DFT results

- C8 Si7 Sn1 (Cm): PBEsol+D3(BJ) (remark: doubtful: it includes the strain energy of another functional's geometry) enthalpy of formation -0.10 eV per atom
- Sc2TaNbO8 (Cmmm): MACE-MPA-0 (machine-learned potential) enthalpy of formation -3.23 eV per atom